Within r²SCAN shifted to the HSE06 gap, Hf3O8Zr in I-42m, tetragonal is found to have a n⊥c (λ = 589 nm) of 2.18 and a n (E ∥ c, λ = 589 nm) of 2.08.